DFT results

Crystal; System; Method; Remark; Result
a-TiO2 with 4.1 OH nm⁻², bearing O-Ru(C5H5)(CO)2* from O-H* + CpRu(CO)2Et → O-Ru(C5H5)(CO)2* + C2H6; reaction Ru(C5H5)(CO)2* + H2 → RuH(C5H5)(CO)2* + H* (with that H on an atom that held the fragment), at a gas pressure of 10 Pa, in a 1.46 nm² simulation cell; transition-state theory on optB88-vdW//r2SCAN+rVV10; "not checked against measurements; a product has no bond to the surface, and might desorb; one patch of a glass that a learned potential made; other bonds change too"; log10(k_rev/s⁻¹) at 250 °C -1.3
amorphous WO3 with 4.1 OH per nm² (a model of tungsten's native oxide), carrying the product of O-H* + Ru(cymene)(chd) → O-Ru(chd)(cymene·H)*; reaction Ru(chd)(cymene·H)* + H2 → RuH(chd)* + cymene·H2 (with further changes of bonds), 1.46 nm² cell, gas at 10 Pa; transition-state theory on HSE06-D3(BJ)//r2SCAN+rVV10; "not checked against measurements; a lower path may exist; one patch of a glass that a learned potential made; other bonds change too"; log10(k_rev/s⁻¹) at 250 °C 1.4
bare Pt(111); "reaction Hf(NMe2)4 → C8H23HfN4* + H* (by C-H scission; Hf(NMe2)4 = tetrakis(dimethylamido)hafnium) at a full inhibitor layer of butanal (bound by butanal → C4H7O* + ½ H2; 5.4 per nm²), less one molecule per cell,, 1.67 nm² cell, gas at 10 Pa"; transition-state theory on optB88-vdW//r2SCAN+rVV10; "not checked against measurements; a product has no bond to the surface, and might desorb; the reference layer relaxed to a lower form; with estimated vibrations"; log10(k_rev/s⁻¹) at 250 °C 7.1
F-terminated amorphous HfO2 (6.7 F nm⁻²); reaction F* + HfCl4 → Cl* + HfFCl3, at a gas pressure of 10 Pa, in a 1.19 nm² simulation cell; transition-state theory on optB88-vdW//r2SCAN+rVV10; "r2SCAN+rVV10 missed its lab check on sticking probabilities; one patch of a glass that a learned potential made; the saddle may be that of another motion; the slab has a lower form"; log10(k_rev/s⁻¹) at 250 °C 7.7
distorted cubic TaN(100), bare; "reaction C4H12NSi* → CH3* + C3H9NSi* at a full inhibitor layer of bis(dimethylamino)dimethylsilane (bound by SiMe2(NMe2)2 → SiC4H12N* + C2H6N*; 1.3 per nm²), 1.54 nm² periodic slab model"; transition-state theory on rev-vdW-DF2//r2SCAN+rVV10; "r2SCAN+rVV10 missed its lab check on layers' densities and losses; a structure isn't fully relaxed; its electronic state is in doubt; the ideal slab's distortion is peculiar to this cell; the products may lie far above their lowest places; with estimated vibrations"; log10(k_rev/s⁻¹) at 250 °C 3.5
clean TiN(100); "reaction MoO2Cl2 → MoO2Cl2* (between the inhibitors) at a full inhibitor layer of butanoic acid (bound by nPrCOOH → C4H7O2* + ½ H2; 5.6 per nm²), less one molecule per cell,, at a gas pressure of 10 Pa, in a 1.78 nm² simulation cell"; transition-state theory on rev-vdW-DF2//r2SCAN+rVV10; "not checked against measurements; from a constrained structure, not a true saddle; the top may be a constrained point on the way into the layer; with estimated vibrations"; log10(k_rev/s⁻¹) at 400 °C 4.3
bare Cu(100) slab; "reaction C4H9S* → C4H9* + S* at a full inhibitor layer of butanethiol (bound by BuSH → C4H9S* + ½ H2; 5.9 per nm²), 1.01 nm² periodic slab model"; transition-state theory on optB88-vdW//r2SCAN+rVV10; "r2SCAN+rVV10 missed its lab check on layers' densities and losses; the products may lie far above their lowest places; with estimated vibrations"; log10(k_rev/s⁻¹) at 250 °C 9.2
bare W(110) slab; "reaction Hf(NMe2)4 → C8H23HfN4* + H* (by C-H scission; Hf(NMe2)4 = tetrakis(dimethylamido)hafnium) at a full inhibitor layer of FC6H4NH2 (bound by FC6H4NH2 → C6H5NF* + ½ H2; 2.7 per nm²), at a gas pressure of 10 Pa, in a 1.48 nm² simulation cell"; transition-state theory on optB88-vdW//r2SCAN+rVV10; "not checked against measurements; a product has no bond to the surface, and might desorb; other bonds change too; with estimated vibrations"; log10(k_rev/s⁻¹) at 250 °C -1.2
non-crystalline InGaZnO4 with 6.9 surface OH groups per square nanometer; "reaction O-H* + Ru(EtCp)2 → O-Ru(EtCp)* + EtCpH (Ru(EtCp)2 = bis(ethylcyclopentadienyl)ruthenium) at a full inhibitor layer of aniline (bound by aniline + OH* → C6H6N* + H2O; 4.3 per nm²), less one molecule per cell,, at a gas pressure of 10 Pa, in a 1.16 nm² simulation cell"; transition-state theory on HSE06-D3(BJ)//r2SCAN+rVV10; "not checked against measurements; a spectator ligand has slipped on or left its metal; an upper limit; from a constrained structure, not a true saddle; one patch of a glass that a learned potential made; the slab has a lower form; with estimated vibrations"; "log10(k_rev/s⁻¹) at 250 °C 10.8; log10 of the probability of reaction per gas-surface collision at 250 °C -35.1"
Si(100)-(2×1), with one H on each dimer atom, carrying the product of Si-H* + MoO2Cl2 → Si-MoO2Cl* + HCl (with one of its O inserted into a bond of the surface); reaction MoOCl(μ-O)* + H2 → MoHCl(OH)(μ-O)*, 1.18 nm² cell, gas at 10 Pa; transition-state theory on r2SCAN+rVV10; "not checked against measurements; a barrierless path may exist; a spin crossing wasn't calculated; its electronic state is in doubt; the path runs on past a lower product; the path was followed in a higher electronic state; the precursor's own reaction is doubtful"; log10(k_rev/s⁻¹) at 250 °C 1.5
amorphous MoO3 with 4.1 OH per nm² (a model of molybdenum's native oxide); "reaction [C2H5O]* + MoO2Cl2 → Cl* + [C2H5O]MoO2Cl at a full inhibitor layer of ethanol (bound by EtOH + OH* → C2H5O* + H2O; 3.4 per nm²), less one molecule per cell,, 1.46 nm² cell, gas at 10 Pa"; transition-state theory on r2SCAN+rVV10; "not checked against measurements; from a constrained structure, not a true saddle; in the adsorbed product the ligand only bridges to the surface; one patch of a glass that a learned potential made; the constraint may raise the top; the products lie above the transition state; with estimated vibrations"; log10(k_rev/s⁻¹) at 400 °C 10.9
bare NiSi(010), in the setting Pnma, whose b is the shortest axis; reaction Ru(dmbd)(CO)3 → Ru(dmbd)(CO)2* + CO* (Ru(dmbd)(CO)3 = tricarbonyl(2,3-dimethylbutadiene)ruthenium), 1.13 nm² cell, gas at 10 Pa; transition-state theory on optB88-vdW//r2SCAN+rVV10; "r2SCAN+rVV10 missed its lab check on sticking probabilities; a lower, reacted state exists; the slab has a lower form"; log10(k_rev/s⁻¹) at 250 °C 6.5
bare Mo(110) slab; "reaction CH3O3S* → CH3O2S* + O* at a full inhibitor layer of methanesulfonic acid (bound by MeSO3H → CH3SO3* + ½ H2; 5.9 per nm²), 1.54 nm² periodic slab model"; transition-state theory on r2SCAN+rVV10; "this method missed its lab check on layers' densities and losses; the products may lie far above their lowest places; with estimated vibrations"; log10(k_rev/s⁻¹) at 250 °C 4.4
bare Ru(0001) slab; "reaction TiI4 → TiI3* + I* at a full inhibitor layer of aniline (bound by aniline → C6H6N* + ½ H2; 1.9 per nm²), at a gas pressure of 10 Pa, in a 1.57 nm² simulation cell"; transition-state theory on optB88-vdW//r2SCAN+rVV10; "not checked against measurements; from a constrained structure, not a true saddle; other bonds change too; the inhibitors move aside, over an unknown barrier; with estimated vibrations"; "log10(k_rev/s⁻¹) at 400 °C 12.2; log10 of the probability of reaction per gas-surface collision at 400 °C 0.0"
wurtzite CoO(0001) with 5.7 bridging OH per nm² (a model of native cobalt oxide); reaction Ru(PhEt)(Et-chd) → Ru(PhEt)* + Et-chd (Ru(PhEt)(Et-chd) = (1-ethyl-1,4-cyclohexadiene)(ethylbenzene)ruthenium), at a gas pressure of 10 Pa, in a 1.40 nm² simulation cell; transition-state theory on HSE06-D3(BJ)//r2SCAN+rVV10; "r2SCAN+rVV10 missed its lab check on sticking probabilities; a lower path may exist"; "log10(k_rev/s⁻¹) at 250 °C 7.7; log10 of the probability of reaction per gas-surface collision at 250 °C -9.9"
non-crystalline Al2O3 with 7.2 surface OH groups per square nanometer; "reaction O-H* + MoO2(acac)2 → O-MoO2(acac)* + Hacac (MoO2(acac)2 = bis(acetylacetonato)dioxomolybdenum) at a full inhibitor layer of acetylacetone (enol) (bound by Hacac + OH* → C5H7O2* + H2O; 3.6 per nm²), at a gas pressure of 10 Pa, in a 1.11 nm² simulation cell"; transition-state theory on rev-vdW-DF2//r2SCAN+rVV10; "not checked against measurements; one patch of a glass that a learned potential made; the slab has a lower form; with estimated vibrations"; "log10(k_rev/s⁻¹) at 250 °C -6.5; log10 of the probability of reaction per gas-surface collision at 250 °C -27.2"
model Ru native oxide: disordered RuO2 overlayer on Ru(0001), 3.8 OH per nm²; "reaction MoCl5 → MoCl4* + Cl* at a full inhibitor layer of aniline (bound by aniline + OH* → C6H6N* + H2O; 3.8 per nm²), less one molecule per cell,, at a gas pressure of 10 Pa, in a 1.57 nm² simulation cell"; transition-state theory on optB88-vdW//r2SCAN+rVV10; "not checked against measurements; from a constrained structure, not a true saddle; its electronic state is in doubt; one patch of a glass that a learned potential made; with estimated vibrations"; "log10(k_rev/s⁻¹) at 400 °C 8.4; log10 of the forward rate per site in s⁻¹ at 400 °C, ignoring the reverse reaction 4.1"
non-crystalline SiO2 with 4.1 surface OH groups per square nanometer; "reaction O-H* + Mo(MeCp)(CO)2(NO) → O-Mo(CO)2(NO)* + MeCpH (Mo(MeCp)(CO)2(NO) = dicarbonyl(methylcyclopentadienyl)(nitrosyl)molybdenum) at a full inhibitor layer of (dimethylamino)trimethylsilane (bound by SiMe3(NMe2) + H* → SiC3H9* + C2H7N; 2.8 per nm²), less one molecule per cell,, at a gas pressure of 10 Pa, in a 1.45 nm² simulation cell"; transition-state theory on HSE06-D3(BJ)//r2SCAN+rVV10; "not checked against measurements; from a constrained structure, not a true saddle; includes a rearrangement of the surface; one patch of a glass that a learned potential made; the slab has a lower form; with estimated vibrations"; log10(k_rev/s⁻¹) at 250 °C 8.9
Cu2O(100) with 5.6 bridging OH per nm² (a model of copper's native oxide), carrying the product of O-H* + CoCp2 → O-Co(C5H5)* + CpH; reaction Co(C5H5)* + H2 → CoH* + CpH, at a gas pressure of 10 Pa, in a 1.43 nm² simulation cell; transition-state theory on r2SCAN+rVV10; "not checked against measurements; a spin crossing wasn't calculated; the precursor's own reaction is doubtful"; "log10(k_rev/s⁻¹) at 250 °C 10.0; log10 of the probability of reaction per gas-surface collision at 250 °C -14.3"
amorphous Si3N4 with 4.3 NH2 and 4.3 NH per nm²; "reaction [C4H10O3Si]H* + MoCl5 → [C4H10O3Si]MoCl4* + HCl at a full inhibitor layer of butyltrihydroxysilane (bound by Si(nBu)(OH)3 + NH2* → SiC4H11O3* + NH3; 3.4 per nm²), 1.16 nm² cell, gas at 10 Pa"; transition-state theory on optB88-vdW//r2SCAN+rVV10; "not checked against measurements; from a constrained structure, not a true saddle; its edge-sharing tetrahedra may be unusually reactive; one patch of a glass that a learned potential made; the slab has a lower form; with estimated vibrations"; "log10(k_rev/s⁻¹) at 400 °C 10.5; log10 of the probability of reaction per gas-surface collision at 400 °C -7.4"
Ge(100) (2×1) reconstructed surface with every dimer atom capped by one H; reaction Ge-H* + MoOCl4 → Ge-Cl* + MoHOCl3, at a gas pressure of 10 Pa, in a 1.28 nm² simulation cell; transition-state theory on rev-vdW-DF2//r2SCAN+rVV10; this method missed its lab check on sticking probabilities; "log10(k_rev/s⁻¹) at 250 °C 9.9; log10 of the probability of reaction per gas-surface collision at 250 °C -3.7"
hydroxyl-covered wurtzite ZnO(0001) (bridging OH coverage 5.6 nm⁻²); "reaction HfCl4 → HfCl3* + Cl* at a full inhibitor layer of aniline (bound by aniline + OH* → C6H6N* + H2O; 4.9 per nm²), less one molecule per cell,, at a gas pressure of 10 Pa, in a 1.44 nm² simulation cell"; transition-state theory on rev-vdW-DF2//r2SCAN+rVV10; "not checked against measurements; a product has no bond to the surface, and might desorb; a surface atom is drawn up, over an unknown barrier; from a constrained structure, not a true saddle; other bonds change too; the polar slab has an unscreened field; the top may be a constrained point on the way into the layer; with estimated vibrations"; log10(k_rev/s⁻¹) at 250 °C -7.3
bare Ta(110); "reaction Ru(tmm)(CO)3 → C7H5O3Ru* + H* (by C-H scission; Ru(tmm)(CO)3 = tricarbonyl(trimethylenemethane)ruthenium), 1.23 nm² cell, gas at 10 Pa"; transition-state theory on r2SCAN+rVV10; this method missed its lab check on sticking probabilities; "log10(k_rev/s⁻¹) at 250 °C 1.8; log10 of the probability of reaction per gas-surface collision at 250 °C 0.0"
bare Co(0001) slab; reaction Ru(acac)3 → Ru(acac)2* + acac* (Ru(acac)3 = tris(acetylacetonato)ruthenium), at a gas pressure of 10 Pa, in a 1.47 nm² simulation cell; transition-state theory on r2SCAN+rVV10; "this method missed its lab check on sticking probabilities; from a constrained structure, not a true saddle; with estimated vibrations"; log10(k_rev/s⁻¹) at 250 °C 3.5